Computed values

tetragonal Al₂Pd₉Y [P4/mmm] by r2SCAN → Y 4d orbital occupancy per atom 2.0, centroid of the occupied Y 4d PDOS (EF = 0) -2.69 eV, Pd 4d orbital occupancy per atom 9.3, centroid of the occupied Pd 4d PDOS (EF = 0) -2.73 eV, Al 3p orbital occupancy per atom 1.9, centroid of the occupied Al 3p PDOS (EF = 0) -3.90 eV
orthorhombic F₄InTl₃ [Pmn2₁] by r2SCAN+rVV10 → In 5p orbital occupancy per atom 0.8, occupied In 5p band center relative to the valence band maximum -3.94 eV, F 2p orbital occupancy per atom 5.6, occupied F 2p band center relative to the valence band maximum -4.68 eV